transition-state theory on ωB97M-V//PBE0-D3(BJ) predicts that the gas-phase reaction Ta(iBu)Cl4 → TaHCl4 + Me2C=CH2 (remark: not checked against measurements; the saddle lies below the separated products) has a log10(k∞/s⁻¹) at 200 °C of 3.4, a log10(k∞/s⁻¹) at 300 °C of 5.1 and a log10(k∞/s⁻¹) at 400 °C of 6.3.
transition-state theory on CCSD(T)//PBE0-D3(BJ) predicts that the gas-phase reaction PH2(OMe) → PH + MeOH (remark: not checked against measurements; the products need a change of spin) has a log10(k∞/s⁻¹) at 200 °C of -16.0, a log10(k∞/s⁻¹) at 300 °C of -10.8 and a log10(k∞/s⁻¹) at 400 °C of -7.1.
transition-state theory on ωB97M-V//PBE0-D3(BJ) predicts that the gas-phase reaction Mo(NEtMe)4 → Mo(NHMe)(NEtMe)3 + C2H4 (remark: not checked against measurements) has a log10(k∞/s⁻¹) at 200 °C of -17.4, a log10(k∞/s⁻¹) at 300 °C of -11.9 and a log10(k∞/s⁻¹) at 400 °C of -8.1.
transition-state theory on r²SCAN-D4//PBE0-D3(BJ) predicts that the gas-phase reaction SeH(NHtBu) → Se + tBuNH2 (remark: not checked against measurements; the products need a change of spin) has a log10(k∞/s⁻¹) at 200 °C of -1.5, a log10(k∞/s⁻¹) at 300 °C of 1.1 and a log10(k∞/s⁻¹) at 400 °C of 2.9.